compound  space group  system  theory  remark  net spin on all the Au atoms [electrons]  net spin on all the Mn atoms [electrons]  net spin on all the Si atoms [electrons]
diamond cubic Si  Fd-3m  Au on Si's site next to interstitial Mn, charge 0, spin 2, about Cs symmetry  r2SCAN on HSE06 geometries  sensitive to the k-mesh  -0.09  3.79  0.29